{"formula": "rhombohedral BaCa2Zn2CdSn", "sg": "#160", "xc": "hybrid DFT (HSE06)", "density of states within about 0.2 eV of the Fermi energy [states/eV per atom]": 0.535}